Simulation summary

HSE06-D3(BJ)//r²SCAN+rVV10 predicts that the etch step (*Si)(*SiH)2SiCl + H2O(g) → (*Si)(*SiH)SiCl(OH) + *SiH2 (H2O breaking the Si-Si chain bond) on Si(110), with one H on each top Si atom (1.25 nm² cell) (remark: its k-points omit Γ, so the gap may be too wide) has a computed initial thin-slab band gap including surface states of 2.51 eV, an E_HOMO − E_vac of the slab before reaction of -5.71 eV, an E_LUMO − E_vac of the slab before reaction of -3.20 eV, a computed thin-slab energy gap at the reaction saddle point, taking surface states into account of 2.42 eV and a computed band gap of the thin slab with adsorbed products, including surface states of 2.48 eV.